Computed values

According to r2SCAN+rVV10, the etch step (*Si)2(*SiH)SiF + HF(g) + H2O(g) → (*Si)2SiF2 + *SiH2 + H2O(g) (HF breaking the Si-Si dimer bond, with H2O as the proton's relay; doped with P; P in place of a subsurface Si, two bonds from the site) on Si(100)(2×1) with two H atoms per dimer (one on each Si) (1.18 nm² cell) (remark: a state is metallic, and so sensitive to the k-mesh; the saddle covers only part of the step) has a TS imaginary frequency (lower bound) of 401 cm-1.

At the r2SCAN+rVV10 level, the reaction O-AlMe2* + OH → O-AlMe(OH)* + Me (ligand's substitution by a radical; following O-H* + AlMe3 → O-AlMe2* + CH4; the grafted Al is bonded to one O and one OH of the surface) on α-cristobalite SiO2(101) with 4.9 single silanols per nm² (1.63 nm² cell) (remark: so low a frequency is only rough) shows a TS imaginary frequency (lower bound) of 71 cm-1.